DFT results

NbO₂I (Pnma) / r2SCAN+rVV10 / ω_max(Γ) without LO-TO splitting 765 cm⁻¹ / frequency ω of the phonon with the highest Raman intensity 630 cm⁻¹ / Raman efficiency of the most intense line above 50 cm⁻¹ 14001.2 10⁻⁹ per cm and steradian / Raman efficiency summed over all non-longitudinal modes above 50 cm⁻¹ 24516.9 10⁻⁹ per cm and steradian / contribution of the strongest Raman mode to the total peak area above 50 cm⁻¹ (without longitudinal optical modes) 57 %
HgPo (mercury polonide) (P6₃/mmc) / r2SCAN+rVV10 / magnetic moment 0.00 μB per atom
LuMgPd₂ (Fm3̄m), wavelength: 633, thickness: 10 / PBEsol / average 700–1350 nm optical absorption per particle volume for a small spherical nanoparticle in water 2.6 μm² per μm³ / mean imaginary relative permittivity ε″ due to interband transitions in the 800–2500 nm range 11.9
HfO(ClO₂)₂ (C2/m) / HSE06, on the structure from r2SCAN, of the electrons alone, at long wavelengths / HSE06-calculated refractive-index anisotropy Δn 0.156 / index of refraction calculated with HSE06 1.533
Li₄Mg₂ON₂ (R3m) / r2SCAN+rVV10 with independent particles and HSE06's gap / ε_∞ (IPA) 3.92 / spread of the absorption onset energy E_onset between polarisations 1.26 eV / photovoltaic efficiency limit for an absorber thickness of 500 nm 9.4 % / absorption coefficient at 589 nm 0.00 per μm
BaCu2O2 (Fmmm) / r²SCAN / electron band mass 0.33 mₑ
Ac₂AsTe (P6₃/mmc), wavelength: 633, thickness: 200 / PBEsol / lowest principal plasma energy 1.64 eV / power reflection coefficient at 633 nm 30 % / −ε_1/ε_2 at 633 nm 0.00 / CIELAB L* 61 / red–green coordinate a* 5 / color coordinate b* -1
La₂UO₆ (P3̄m1), temperature: 300 / Boltzmann equation in PET-OMat, on a structure that the potential relaxed and DFT didn't / relative coherence contribution to the lattice thermal conductivity at 300 K (BTE, machine-learned potential) 10 % / proportion of heat-carrying phonon scattering due to 4-phonon interactions at 300 K (Peierls-Boltzmann equation, machine-learning force field) 5 % / Λ at κ_cum/κ_L = 0.5 (MLP-based phonon BTE, 300 K) 12.5 nm
CsNaTiO3 (Cmcm) / the Bethe-Salpeter equation (on r2SCAN's bands) / total oscillator strength density of the lowest-lying bright exciton 0.19 per nm³ / exciton singlet–triplet splitting 41.3 meV / oscillator strength f of the lowest-energy bright exciton, maximized over light polarization 0.6 per nm³ / S_1 exciton binding energy (BSE) 1.599 eV / energy of the first bright exciton relative to the lowest singlet exciton 219 meV / splitting between the lowest singlet and the first non-dark singlet 0.000 meV
Nd₄N₃H (Pm3̄m) / a learned potential, quasi-harmonic to first order, on a structure that the potential relaxed and DFT didn't / thermal expansion coefficient along the c axis at 300 K from a machine-learned potential 9.5 ppm/K
Li₇PbSi₂ (Cmmm) / PBEsol / magnetic moment 0.00 μB per atom
Li₂Cd₂AsI₃ (P4̄m2) / r2SCAN+rVV10 / V/N 32.6 Å^3/atom